DFT results

Task: estimate the rev-vdW-DF2 result for NH2NH adsorbed on Mo(110) precovered with 2.9 (CH3)3CN per nm² (1.75 nm² cell) (remark: this method missed its lab check on clean surfaces).
Answer: formation energy relative to NH3(g) and H2(g) 0.00 eV

Task: estimate the RPBE//rev-vdW-DF2 result for cyclo-C(CH2CH3)(O)CCHCHCH_ads at the Ru(10-15) surface (remark: the same calculation in rev-vdW-DF2 missed its lab check).
Answer: formation energy referenced to gas-phase CH4, H2O and H2 8.59 eV

Task: estimate the HSE06 result for F on O's site in amorphous InGaZnO4 of low density (5.53 g/cm³) (mean over 5 sites with 1 In + 1 Ga + 1 Zn around the defect's anion, Fermi level at the conduction band minimum, against ½F2 and ½O2) (remark: a learned potential made the glass; not checked against measurements).
Answer: defect formation energy, q = +1 -0.49 eV

Task: estimate the rev-vdW-DF2 result for cyclo[C(CH2CH3)(O)CHCCHCH] adsorbed on Rh(211) (remark: this method missed its lab check).
Answer: formation energy referenced to gas-phase CH4, H2O and H2 6.23 eV

Q: What does DD-PBE0 give for a molecule of N2 occupying an interstice of the amorphous Ga2O3 network (next to a void, where at charge 0 it settles as molecular N2, both N atoms lacking metal bonds, Fermi level at the bottom of the conduction band, N2 gas as the reference state) (remark: a learned potential made the glass; not checked against measurements; without dispersion; one site in one model)?
A: The defect formation energy, q = 0 is 1.64 eV.

Task: estimate the HSE06 result for an O vacancy near the interface of amorphous Al2O3 on amorphous In3GaZn2O8 (3.9 Å into the amorphous In3GaZn2O8 from interface 1, at a site bonded to 1 Ga + 2 In + 1 Zn, Fermi level at the VBM of amorphous In3GaZn2O8, against O2 molecules) (remark: one site in one model; a charge may be bound only by the small cell; not checked against measurements).
Answer: formation energy (q = +1) 1.02 eV

Q: What does HSE06 give for oxygen vacancy near the a-HfO2/a-Al2O3 interface (with the Fermi level at the a-HfO2 VBM and O2 molecules as reference state, 4.2 Å into a-Al2O3 from interface 2, 3 aluminum neighbors) (remark: one site in one model; not checked against measurements)?
A: The formation energy (q = +1) is 3.18 eV and the formation energy (q = 0) is 6.23 eV.

Q: What does HISS give for an O vacancy near the interface of SiO2 on Si3N4 (4.1 Å into the amorphous SiO2 from interface 2, at a site bonded to 2 Si, Fermi level at the VBM of amorphous Si3N4, against O2 molecules) (remark: one site in one model; not converged with the cell's size; not checked against measurements)?
A: The formation energy (q = +2) is 2.46 eV and the formation energy (q = -1) is 9.21 eV.

Q: What does HISS give for interstitial Cl in amorphous Ga-Zn oxide (Ga:Zn = 1:1) (at a site where it rests at charge -1 as a chloride ion, with Cl bonded to Zn at 2.19 Å, Zn at 2.84 Å, Fermi level at the conduction band minimum, against ½Cl2) (remark: a learned potential made the glass; not checked against measurements; one site in one model; includes a lasting rearrangement of the glass)?
A: The defect formation energy, q = -1 is -2.47 eV.

Q: What does rev-vdW-DF2 give for surface-bound CH3NC(CH2)NCH3 on silicon-terminated CoSi2(111) (remark: this method missed its lab check)?
A: The formation energy referenced to gas-phase CH4, NH3 and H2 is 3.60 eV.

Task: estimate the optB88-vdW//rev-vdW-DF2 result for CH3C(N)NCH2 adsorbed on Cu(111) (remark: the same calculation in rev-vdW-DF2 missed its lab check).
Answer: formation energy referenced to gas-phase CH4, NH3 and H2 4.42 eV

Task: estimate the DD-PBE0 result for self-trapped holes (a peroxide at charge +2) in amorphous Ga-Zn oxide (Ga:Zn = 2:1) (on atoms within a few Å of an O site at the top of the valence band, originally bonded to Ga at 1.82 Å, Zn at 1.90 Å, Zn at 1.94 Å, Fermi level at the conduction band minimum, against the perfect film) (remark: a learned potential made the glass; not checked against measurements, and a related check on crystals missed; a single hole may be bound too weakly; one site in one model; a lower form of another sort isn't counted).
Answer: defect formation energy, q = +1 3.55 eV

Task: estimate the optB88-vdW//rev-vdW-DF2 result for CH3N(C)CH2CHCH2 on the (111) surface of nickel (remark: the same calculation in rev-vdW-DF2 missed its lab check).
Answer: formation energy referenced to gas-phase CH4, NH3 and H2 4.39 eV

Task: estimate the r2SCAN result for indium on the aluminum site near the interface of a-Al2O3 on a-InGaZnO4 (5.1 Å into the amorphous Al2O3 from interface 1, at a site bonded to 5 O, Fermi level at the VBM of amorphous InGaZnO4, against tetragonal In and fcc Al) (remark: one site in one model; not checked against measurements).
Answer: formation energy (q = 0) 4.75 eV

Task: estimate the r2SCAN result for an O vacancy near the interface of HfO2/SiO2 on Si(110) (0.6 Å into the amorphous SiO2 from interface 2, the first interface of SiO2 with HfO2, at a site bonded to 2 Hf + 1 Si, Fermi level at the VBM of Si, against O2 molecules) (remark: one site in one model; not checked against measurements).
Answer: formation energy (q = 0) 6.05 eV

Q: What does optB88-vdW//rev-vdW-DF2 give for Co(CH3NC(CH3)NCH2)(Me-amd) adsorbed on Co/Si-terminated CoSi(100) (Me-amd: N,N'-dimethylacetamidinate) (remark: the same calculation in rev-vdW-DF2 missed its lab check; some starts fell apart, so it may be short-lived)?
A: The formation energy w.r.t. Co(s) + CH4(g) + NH3(g) + H2(g) is 5.96 eV.

Q: What does r2SCAN give for missing oxygen atom in amorphous In-Ga-Zn oxide with In, Ga and Zn in the atomic ratio 1:3:6 (averaged across sites, E_F at the CBM, relative to half the O2 energy) (remark: a learned potential made the glass; not checked against measurements)?
A: The defect formation energy, q = +2 is 3.55 eV.

Task: estimate the r2SCAN result for one F atom replacing one O atom in amorphous In-Zn oxide (In:Zn atomic ratio 1:2) (averaged over sites, E_F = CBM, ½F2 and ½O2 references) (remark: a learned potential made the glass; not checked against measurements; some sites trap no further electrons).
Answer: defect formation energy, q = +1 -1.45 eV

Task: estimate the r2SCAN+rVV10//rev-vdW-DF2 result for CH3N(CH3)CH2CN(CH2)CH3 adsorbed on Si-terminated NiSi2(111) (remark: the same calculation in rev-vdW-DF2 missed its lab check).
Answer: formation energy referenced to gas-phase CH4, NH3 and H2 5.87 eV

Q: What does r2SCAN+rVV10//rev-vdW-DF2 give for HCO on the (0001) surface of cobalt (remark: the same calculation in rev-vdW-DF2 missed its lab check)?
A: The formation energy referenced to gas-phase CH4, H2O and H2 is 1.73 eV.

Q: What does optB88-vdW//rev-vdW-DF2 give for CH2C(CH)CCH adsorbate on Ru/Si-terminated RuSi(110) in the CsCl structure (remark: the same calculation in rev-vdW-DF2 missed its lab check)?
A: The formation energy relative to CH4(g) and H2(g) is 6.40 eV.

Q: What does r2SCAN+rVV10//rev-vdW-DF2 give for CH2CCCHCHC(ads) on IrAl(110) with Al/Ir termination (remark: the same calculation in rev-vdW-DF2 missed its lab check)?
A: The formation energy relative to CH4(g) and H2(g) is 7.95 eV.

Q: What does RPBE//rev-vdW-DF2 give for TiI(ads) on TiN(100) with N/Ti termination (remark: the same calculation in rev-vdW-DF2 missed its lab check)?
A: The reaction energy of formation from solid titanium, gaseous HI and gaseous H2 is -0.13 eV.

Task: estimate the optB88-vdW//rev-vdW-DF2 result for CH2N/θ-CuAl2(001) (Al-terminated) (remark: the same calculation in rev-vdW-DF2 missed its lab check).
Answer: formation energy referenced to gas-phase CH4, NH3 and H2 0.35 eV

Task: estimate the r2SCAN result for oxygen vacancy near the a-ZrO2/a-Al2O3 interface (depth 1.8 Å from interface 1 into amorphous ZrO2, site bonded to 4 Zr, E_F at VBM(a-ZrO2), relative to gas-phase O2 molecules) (remark: one site in one model; not checked against measurements).
Answer: formation energy (q = +1) 2.03 eV and formation energy (q = 0) 5.82 eV

Q: What does r2SCAN give for oxygen interstitial (O_i) in amorphous Ga-Zn oxide with Ga:Zn = 1:2 (at a site where it rests at charge 0 as a peroxide ion, with O bonded to Zn at 1.97 Å, Ga at 2.21 Å, Zn at 2.24 Å, and O bonded to Zn at 1.93 Å, Zn at 2.00 Å, Fermi level at the conduction band minimum, against ½O2) (remark: a learned potential made the glass; not checked against measurements, and a related check on crystals missed; one site in one model; includes a lasting rearrangement of the glass)?
A: The defect formation energy, q = -2 is -1.06 eV.

Q: What does HSE06 give for H_i near the a-Al2O3/a-InGaZn4O7 interface (2.1 Å into the amorphous InGaZn4O7 from interface 2, bonded to 1 O at charge +1, bonded to 1 O at charge -1, Fermi level at the VBM of amorphous InGaZn4O7, against H2 molecules) (remark: one site in one model; not checked against measurements)?
A: The formation energy (q = +1) is -2.59 eV.

Q: What does r2SCAN give for N on O's site in amorphous In-Ga-Zn oxide (In:Ga:Zn = 3:1:1) (at an O site originally bonded to Zn at 1.91 Å, Zn at 1.94 Å, In at 2.10 Å, Fermi level at the conduction band minimum, against ½N2 and ½O2) (remark: a learned potential made the glass; not checked against measurements, and a related check on crystals missed; one site in one model; may include the glass's own relaxation; in a larger cell the conduction band may take its electrons)?
A: The defect formation energy, q = -1 is 4.45 eV.

Q: What does rev-vdW-DF2 give for Al(N(CH3)2)Cp adsorbed on Al-terminated γ-TiAl(110) (remark: this method missed its lab check)?
A: The formation energy w.r.t. Al(s) + CH4(g) + NH3(g) + H2(g) is 5.33 eV.

Q: What does r2SCAN+rVV10//rev-vdW-DF2 give for Co(cyclo[CCHCHCHCH]) adsorbed on Al/Co-terminated CoAl(110) (remark: the same calculation in rev-vdW-DF2 missed its lab check; the energy of spin polarization is rev-vdW-DF2's; the slab's lower magnetic state isn't used)?
A: The reaction energy of formation from solid cobalt, gaseous CH4 and gaseous H2 is 6.78 eV.

Task: estimate the r2SCAN+rVV10//rev-vdW-DF2 result for COH adsorbed on Al-terminated RuAl(100) (remark: the same calculation in rev-vdW-DF2 missed its lab check).
Answer: formation energy referenced to gas-phase CH4, H2O and H2 2.97 eV

Q: What does HSE06 give for self-trapped holes (a peroxide at charge +2) in amorphous In-Ga-Zn oxide (In:Ga:Zn = 5:1:6) (on atoms within a few Å of an O site at the top of the valence band, originally bonded to Zn at 1.99 Å, Zn at 2.01 Å, In at 2.10 Å, Zn at 2.17 Å, Fermi level at the conduction band minimum, against the perfect film) (remark: a learned potential made the glass; not checked against measurements, and a related check on crystals missed; one site in one model)?
A: The defect formation energy, q = +2 is 3.26 eV.